Calculations on Pd₃Cu₄Au₂ (C2/m) with r2SCAN yield an interband ε2 (3 eV) of 9.4 and an interband ε2 (5 eV) of 5.1.

With r2SCAN, we obtain for BaAg₉In₂ (R3̄m) an interband ε2 (0.5 eV) of 134, an interband ε2 (0.75 eV) of 80, an interband ε2 (1 eV) of 46, an interband ε2 (1.25 eV) of 31, an interband ε2 (1.5 eV) of 20 and an interband ε2 (2 eV) of 9.4.

With r2SCAN, we obtain for ScOsB₂ (Pnma) an interband ε2 (3 eV) of 14 and an interband ε2 (5 eV) of 11.

Calculations on LaZnGeO (P4/nmm) with r2SCAN yield an interband ε2 (3 eV) of 20 and an interband ε2 (5 eV) of 6.9.

With r2SCAN, we obtain for MgAgInSn (Cm) an interband ε2 (3 eV) of 15 and an interband ε2 (5 eV) of 2.7.

Calculations on Y₂MgMnC (P4/mmm) with r2SCAN yield an interband ε2 (3 eV) of 10 and an interband ε2 (5 eV) of 4.8.

Calculations on V₅FeRu₄ (P4/mmm) with r2SCAN yield an interband ε2 (3 eV) of 32 and an interband ε2 (5 eV) of 12.

With r2SCAN, we obtain for CaLaPdPt (Amm2) an interband ε2 (0.5 eV) of 40, an interband ε2 (0.75 eV) of 21, an interband ε2 (1 eV) of 12, an interband ε2 (1.25 eV) of 17, an interband ε2 (1.5 eV) of 19 and an interband ε2 (2 eV) of 13.

With r²SCAN+rVV10, we obtain for FrInTe (Cmcm) an interband ε2 (3 eV) of 6.1 and an interband ε2 (5 eV) of 6.2.

Calculations on La₄RuSn₂ (C2/m) with r2SCAN yield an interband ε2 (0.5 eV) of 33, an interband ε2 (0.75 eV) of 32, an interband ε2 (1 eV) of 28, an interband ε2 (1.25 eV) of 23, an interband ε2 (1.5 eV) of 22 and an interband ε2 (2 eV) of 18.

With r2SCAN, we obtain for Pd₃Zn₄ (R3̄m) an interband ε2 (0.5 eV) of 114, an interband ε2 (0.75 eV) of 41, an interband ε2 (1 eV) of 18, an interband ε2 (1.25 eV) of 15, an interband ε2 (1.5 eV) of 8.3 and an interband ε2 (2 eV) of 7.5.

With r2SCAN, we obtain for Hf2NbAg (P4/mmm) an interband ε2 (3 eV) of 14 and an interband ε2 (5 eV) of 11.

With r2SCAN, we obtain for BaCo2B2 (I4/mmm) an interband ε2 (0.5 eV) of 24, an interband ε2 (0.75 eV) of 18, an interband ε2 (1 eV) of 16, an interband ε2 (1.25 eV) of 14, an interband ε2 (1.5 eV) of 11 and an interband ε2 (2 eV) of 11.

With r2SCAN, we obtain for Ti₂Ni₅Pt (Pbam) an interband ε2 (3 eV) of 26 and an interband ε2 (5 eV) of 5.7.

With r²SCAN+rVV10, we obtain for Ba₂LaAl₂Sb₄ (C2/m) an interband ε2 (0.5 eV) of 8.8, an interband ε2 (0.75 eV) of 7.3, an interband ε2 (1 eV) of 4.8, an interband ε2 (1.25 eV) of 5.0, an interband ε2 (1.5 eV) of 6.5 and an interband ε2 (2 eV) of 9.6.

With r2SCAN, we obtain for HfNbSi₂ (Pmc2₁) an interband ε2 (0.5 eV) of 81, an interband ε2 (0.75 eV) of 40, an interband ε2 (1 eV) of 24, an interband ε2 (1.25 eV) of 25, an interband ε2 (1.5 eV) of 26 and an interband ε2 (2 eV) of 18.